Simulation summary

Q: What does HSE06 give for MnSi in Pm-3m?
A: The calculated bandgap is 0.00 eV.
When MnSi (P213) is measured, the band gap is 0 eV (a metal, no gap).

Q: What does HISS give for Cd2Ni3Si in R-3m?
A: The calculated bandgap is 0.00 eV.

Task: estimate the GAM result for W3Ti in Pmm2 (in the W3Mo lattice).
Answer: calculated bandgap 0.00 eV

Q: What does r2SCAN+SOC give for InAsS in P2_1/m (uniaxially strained by +2.4% along [100], zero transverse strain)?
A: The calculated bandgap is 0.00 eV.

Q: What does HSE06 give for Pb2SnSTe2 in P3m1 ((0001)-plane biaxial strain: -0.8%)?
A: The calculated bandgap is 0.61 eV.

Q: What does RS-DDH give for double perovskite Ba2ScNbO6 in Fm-3m?
A: The calculated bandgap is 4.72 eV.

Task: estimate the HISS+SOC result for Ba3CaSbTe2Cl in Immm.
Answer: calculated bandgap 1.33 eV

Task: estimate the B3PW91 result for ZnInNO in Pmc2_1.
Answer: calculated bandgap 1.63 eV

Q: What does optPBE-vdW give for Ga4AsBi3 in R3m?
A: The calculated bandgap is 0.00 eV.

Task: estimate the HSE06 result for TiPdS2 in R-3m.
Answer: calculated bandgap 0.00 eV

Task: estimate the DD-PBE0 result for BeZn2S3 in Imm2.
Answer: calculated bandgap 4.36 eV

Q: What does r2SCAN0 give for Al2NP in Pmn21?
A: The calculated bandgap is 2.01 eV.

Q: What does r2SCAN+D3(BJ) give for titanite-type CaGe2O5 in C2/c (ε_[010] = -3%, uniaxial)?
A: The calculated bandgap is 3.70 eV.

Task: estimate the r2SCAN+D3(BJ) result for Cl3F in Cmc2_1 (under an applied pressure of 6 GPa).
Answer: calculated bandgap 2.14 eV

Task: estimate the r2SCAN result for ZrTiAu in I4mm.
Answer: calculated bandgap 0.00 eV

Task: estimate the LDA result for ScNiAs in F-43m ((001)-plane biaxial strain: -1%).
Answer: calculated bandgap 0.47 eV

Task: estimate the r2SCAN+D3(BJ) result for ordered WS1.5Te0.25Se0.25 in Cm.
Answer: calculated bandgap 1.09 eV

Q: What does HSE06 give for L10 IrMn in P4/mmm (uniaxially strained by +2.25% along [001], zero transverse strain)?
A: The calculated bandgap is 0.00 eV.

Q: What does HISS give for ordered Mg0.25Hg0.75Se0.25Te0.5S0.25 in Pm (in the MgCd3SeTe2S lattice)?
A: The calculated bandgap is 0.40 eV.

Task: estimate the HSE06 result for CaAgRhH6 in F-43m.
Answer: calculated bandgap 3.35 eV

Q: What does evGW0@PBEsol give for HfS2 in R-3m?
A: The calculated bandgap is 2.02 eV.
Measurements on HfS2 (hexagonal) find a band gap of 2.0 eV (indirect).

Q: What does PBEsol give for LiTlS in P3m1 ([0001]–[1-100] shear strain: +1.12%)?
A: The calculated bandgap is 0.87 eV.

Task: estimate the r2SCAN result for LaYMo2N6 in Pm (ε_[001] = +1.2%, uniaxial).
Answer: calculated bandgap 1.51 eV

Task: estimate the DD-RSH-CAM result for ordered ScCuSTe0.5Se0.5 in Cm.
Answer: calculated bandgap 1.37 eV

Q: What does HSE06 give for KAu2PSe4 in I222?
A: The calculated bandgap is 2.09 eV.

Q: What does HSE06 give for GeTe2 in I4/mmm (in the SnTe2 lattice)?
A: The calculated bandgap is 0.00 eV.
In experiments on GeTe2 (amorphous), the optical gap is 0.85 eV (film, as-deposited by vacuum evaporation, Tauc plot).

Q: What does r2SCANh+SOC give for Ag8SF6 in R-3 ((10-10)-plane biaxial strain: +1%)?
A: The calculated bandgap is 0.97 eV.

Task: estimate the DD-RSH-CAM result for BaIn2PbCl6 in R3 (on the lattice of SrIn2PbCl6).
Answer: calculated bandgap 4.52 eV

Q: What does N12-SX give for ZnMgPtSb in F-43m (in the LiMgPtSb lattice)?
A: The calculated bandgap is 0.00 eV.

Q: What does LDA give for perovskite KMgF3 in Pm-3m (+1.12% shear strain between [001] and [110])?
A: The calculated bandgap is 7.42 eV.

Task: estimate the WC result for MgTl2SnS4 in I-42m.
Answer: calculated bandgap 0.76 eV

Q: What does MVS give for Cd3HgS3Se in P3m1?
A: The calculated bandgap is 1.54 eV.